Simulation summary

As measured, Ti2AlC (P63/mmc) has a density of 4.11 g/cm³. With r2SCAN, we obtain for Ti2AlC MAX phase (P63/mmc) a crystallographic density Dx of 4.04 g/cm3, a ΔE vs. competing phases of -13 meV atom⁻¹, a cohesion energy of 5.94 eV atom⁻¹ and a D(EF) of 0.31 per eV per atom.

With r2SCAN, we obtain for rhombohedral Zr₁₂YC₈O₈ (R3̄m, rhombohedral) a crystallographic density Dx of 5.75 g/cm3, a ΔE vs. competing phases of 102 meV atom⁻¹, a cohesion energy of 7.48 eV atom⁻¹ and a D(EF) of 0.12 per eV per atom.

Calculations on triclinic CaBi₇V₈O₃₂ (calcium bismuth vanadium oxide) (P1, triclinic) with r2SCAN yield a crystallographic density Dx of 6.35 g/cm3, a ΔE vs. competing phases of 28 meV atom⁻¹ and a cohesion energy of 5.22 eV atom⁻¹.

With r2SCAN+rVV10, we obtain for cubic In₄Sb₃As (P4̄3m, cubic) a crystallographic density Dx of 5.66 g/cm3, a ΔE vs. competing phases of 15 meV atom⁻¹, a cohesion energy of 2.98 eV atom⁻¹ and a D(EF) of 0.00 per eV per atom.

With r2SCAN, we obtain for orthorhombic Sc₂IF₅ (Pbam, orthorhombic) a crystallographic density Dx of 3.10 g/cm3 and a cohesion energy of 5.48 eV atom⁻¹.

Calculations on NaSr4Ni6Cd (P-3m1) with r2SCAN+rVV10 yield a crystallographic density Dx of 4.52 g/cm3, a cohesion energy of 3.32 eV atom⁻¹ and a D(EF) of 0.649 per eV per atom.

With r2SCAN, we obtain for tetragonal Ta₅As₄ (tantalum arsenide) (I4/m, tetragonal) a crystallographic density Dx of 12.00 g/cm3, a cohesion energy of 6.29 eV atom⁻¹ and a D(EF) of 0.293 per eV per atom.

Experimentally, La2O3 (P-3m1) has a cohesive energy of 6.98 eV per atom (atomization enthalpy at 298 K, from measured heats, thermochemical cycle). Experimentally, La2O3 (hexagonal, P-3m1) has a density of 6.51 g/cm³ (X-ray). Calculations on hexagonal La₂O₃ (lanthanum oxide) (P6₃mc, hexagonal) with r2SCAN yield a crystallographic density Dx of 6.57 g/cm3, a ΔE vs. competing phases of 68 meV atom⁻¹ and a cohesion energy of 6.89 eV atom⁻¹.

With r2SCAN+rVV10, we obtain for triclinic MoSnO₄F₂ (P1̄, triclinic) (spin-paired calculation) a crystallographic density Dx of 5.03 g/cm3 and a cohesion energy of 5.03 eV atom⁻¹.

Calculations on tetragonal LiCuFe₄O₈ (lithium copper iron oxide) (P4₃2₁2, tetragonal) with r2SCAN+U yield a crystallographic density Dx of 4.90 g/cm3 and a ΔE vs. competing phases of 7 meV atom⁻¹.

With r2SCAN, we obtain for cubic YZr₃N₄ (yttrium zirconium nitride) (Pm3̄m, cubic) a crystallographic density Dx of 6.90 g/cm3, a ΔE vs. competing phases of 51 meV atom⁻¹, a cohesion energy of 6.96 eV atom⁻¹ and a D(EF) of 0.28 per eV per atom.

Calculations on KLa3SnTe3 (P21/m) with r2SCAN+rVV10 yield a crystallographic density Dx of 5.41 g/cm3 and a cohesion energy of 4.65 eV atom⁻¹.

Calculations on trigonal GaAlSe₃ (gallium aluminum selenide) (P3̄m1, trigonal) with r2SCAN+rVV10 yield a crystallographic density Dx of 4.76 g/cm3 and a cohesion energy of 3.79 eV atom⁻¹.

Calculations on tetragonal Ca₄Sc₃Ir₂O₄ (calcium scandium iridium oxide) (I4/mmm, tetragonal) with r2SCAN yield a crystallographic density Dx of 6.13 g/cm3, a ΔE vs. competing phases of 61 meV atom⁻¹, a cohesion energy of 5.83 eV atom⁻¹ and a D(EF) of 0.23 per eV per atom.

Calculations on CuMoO4 (Cmcm) with r2SCAN yield a crystallographic density Dx of 4.76 g/cm3, a ΔE vs. competing phases of 35 meV atom⁻¹ and a cohesion energy of 5.10 eV atom⁻¹.

Calculations on rhombohedral Sc₃Hf₅N₈ (scandium hafnium nitride) (R3̄m, rhombohedral) with r2SCAN yield a crystallographic density Dx of 10.30 g/cm3, a ΔE vs. competing phases of 1 meV atom⁻¹, a cohesion energy of 7.20 eV atom⁻¹ and a D(EF) of 0.23 per eV per atom.

With r2SCAN+rVV10, we obtain for cubic Mg₄Al₆Te₁₃ (magnesium aluminum telluride) (I4̄3m, cubic) a crystallographic density Dx of 3.77 g/cm3, a ΔE vs. competing phases of 148 meV atom⁻¹ and a cohesion energy of 3.28 eV atom⁻¹.

With r2SCAN, we obtain for K24Ir8O33 (Amm2) a crystallographic density Dx of 4.35 g/cm3, a ΔE vs. competing phases of 5 meV atom⁻¹ and a cohesion energy of 4.01 eV atom⁻¹.

With r2SCAN+rVV10, we obtain for triclinic LiVO₃·H₂O (P1, triclinic) a crystallographic density Dx of 2.71 g/cm3, a ΔE vs. competing phases of 27 meV atom⁻¹ and a cohesion energy of 4.80 eV atom⁻¹.

Calculations on monoclinic Ta₅AlC₆ (tantalum aluminum carbide) (C2/m, monoclinic) with r2SCAN yield a crystallographic density Dx of 12.79 g/cm3, a ΔE vs. competing phases of 45 meV atom⁻¹, a cohesion energy of 7.98 eV atom⁻¹ and a D(EF) of 0.24 per eV per atom.

Calculations on orthorhombic Ba₂O₃ (Pbcn, orthorhombic) with r2SCAN yield a crystallographic density Dx of 5.66 g/cm3, a ΔE vs. competing phases of 74 meV atom⁻¹ and a cohesion energy of 4.80 eV atom⁻¹.

With r2SCAN+rVV10, we obtain for RbZr2OTe2 (P-3m1) a crystallographic density Dx of 6.26 g/cm3, a ΔE vs. competing phases of 368 meV atom⁻¹, a cohesion energy of 4.86 eV atom⁻¹ and a D(EF) of 0.48 per eV per atom.

With r2SCAN, we obtain for orthorhombic Cs₃TlNi₂Te₄ (cesium thallium nickel telluride) (Cmcm, orthorhombic) a crystallographic density Dx of 5.77 g/cm3, a ΔE vs. competing phases of 48 meV atom⁻¹ and a cohesion energy of 2.94 eV atom⁻¹.

Calculations on rhombohedral Mg₂Ta₅C₆ (magnesium tantalum carbide) (R3̄m, rhombohedral) with r2SCAN yield a crystallographic density Dx of 10.83 g/cm3, a ΔE vs. competing phases of 45 meV atom⁻¹, a cohesion energy of 7.32 eV atom⁻¹ and a D(EF) of 0.21 per eV per atom.